DFT results

## ordered In0.5Ga0.5P (space group P3m1, #156), (1+1) SL
PBEsol results
calculated band-gap energy: 0.61 eV
measured: In0.5Ga0.5P (phase not stated): band gap = 1.83 eV (p-type layer in tandem cell)